DFT results

ZnNiMg [I4mm, No. 107]
functional: r2SCAN meta-GGA
imaginary part of the interband dielectric function at 3 eV: 18
imaginary part of the interband dielectric function at 5 eV: 5.2

Ba2PdP [P21/m]
functional: r2SCAN+rVV10
imaginary part of the interband dielectric function at 3 eV: 9.2
imaginary part of the interband dielectric function at 5 eV: 6.1